Within PET-OMat-S+D3(BJ) (machine-learned potential), tetragonal AgBS₂ (space group I4̄2d, #122) ((001) biaxial strain, ε = -1%) is found to have a strain energy E_s of 1.147 meV/atom and an avg. in-plane stress (+ = tension) of -1.183 GPa.
cubic InIr₂Ti (space group Fm3̄m, #225) was studied in DFT-LDA, where its DOS within ~0.2 eV of E_F equals 1.263 states/eV per atom and its average Fermi velocity equals 1.967 10⁵ m/s.
trigonal In₇Sn₂ (space group P3̄1m, #162) (+1.6% biaxial strain parallel to (112̄0), zero out-of-plane strain) was studied in r2SCAN+SOC (remark: doubtful), where its DOS within ~0.2 eV of E_F equals 0.444 states/eV per atom.
Within r2SCAN meta-GGA, orthorhombic Si₂V₃W (space group Fmm2, #42) is found to have a mean atomic volume of 13.5 Å^3/atom.